Computed values

dissociation of adsorbed CoH(PF3)4 into adsorbed Co(PF3)4 and H on Co/Si-terminated CoSi(100) with 3.8 preadsorbed I atoms per nm², 1.56 nm² surface supercell by rev-vdW-DF2 (remark: the search may have missed a lower arrangement of the layer) => Co-H bond length in the transition state (breaking bond) 2.17 Å, imaginary frequency of the transition state (magnitude, rigid slab) 384 1/cm, net Bader charge of the adsorbate at the transition state -0.70 e, ZPE correction to the forward barrier -0.13 eV